DFT results

r2SCAN predicts that Mg4Ag2Au3 in C2/m has a second-order elastic constant C11 of 144 GPa, a second-order elastic constant C12 of 68.5 GPa, a second-order elastic constant C13 of 51.1 GPa, a second-order elastic constant C22 of 143 GPa, a second-order elastic constant C23 of 50.6 GPa and a second-order elastic constant C33 of 161 GPa.
r2SCAN+rVV10 predicts that ScSe2 in P-1 has a second-order elastic constant C44 of 26.1 GPa, a second-order elastic constant C55 of 28.7 GPa, a second-order elastic constant C66 of 14.6 GPa, a second-order elastic constant C14 of 4.2 GPa, a second-order elastic constant C15 of 6.8 GPa and a second-order elastic constant C16 of -1.2 GPa.
r2SCAN gives MgTi2Ir3 in P4/mmm a second-order elastic constant C11 of 361 GPa, a second-order elastic constant C12 of 99.9 GPa, a second-order elastic constant C13 of 132 GPa, a second-order elastic constant C33 of 236 GPa, a second-order elastic constant C44 of 101 GPa and a second-order elastic constant C66 of 93.9 GPa.
r2SCAN+rVV10 predicts that C2H6K3O8P in P-1 has a second-order elastic constant C45 of -1.8 GPa, a second-order elastic constant C46 of 0.0 GPa and a second-order elastic constant C56 of 3.1 GPa.
r2SCAN+U gives CoTe6O13 in P-1 a second-order elastic constant C24 of -1.4 GPa, a second-order elastic constant C25 of 8.1 GPa, a second-order elastic constant C26 of -10.7 GPa, a second-order elastic constant C34 of -10.9 GPa, a second-order elastic constant C35 of -6.0 GPa and a second-order elastic constant C36 of 1.8 GPa.
r2SCAN predicts that AgNbS4 in P1 has a second-order elastic constant C11 of 133 GPa, a second-order elastic constant C12 of 11.5 GPa, a second-order elastic constant C13 of 15.4 GPa, a second-order elastic constant C22 of 49.0 GPa, a second-order elastic constant C23 of 30.3 GPa and a second-order elastic constant C33 of 55.8 GPa.
r2SCAN gives Ca2ZnIn2 in C2/m a second-order elastic constant C44 of 32.3 GPa, a second-order elastic constant C55 of 26.1 GPa, a second-order elastic constant C66 of 22.8 GPa, a second-order elastic constant C15 of 2.8 GPa, a second-order elastic constant C25 of 1.6 GPa and a second-order elastic constant C35 of 2.3 GPa.
r2SCAN+rVV10 predicts that Li2B2O4(OH)4 in P2_1/c has a second-order elastic constant C46 of -4.3 GPa.